Simulation summary

lithium metaarsenate (LiAsO$_{3}$) (space group R3c), treated as non-magnetic by HSE06 => computed minimum direct band gap 3.63 eV, mass per unit volume 5.13 g/cm³ [experiment: LiAsO3 (C2/c): density = 3.66 g/cm³ (single crystal, pycnometry)]
HfAu (space group Pm-3m) by PBEsol => mass per unit volume 16.45 g/cm³, formation energy ΔE$_{cp}$ relative to the most competing phases 125 meV/atom, N(E$_{F}$) 1.21 per eV per atom
AgOF (space group P$\bar{1}$) by HSE06 with spin-orbit coupling where it matters, averaged at 300 K, over all directions (remark: without spin-orbit coupling) => HSE06 mean hole effective mass m$_{h}$* 1.31 m_0
MgAl$_{10}$O$_{16}$ (space group Cm), (010) face by r2SCAN => surface energy σ 1.85 J/m2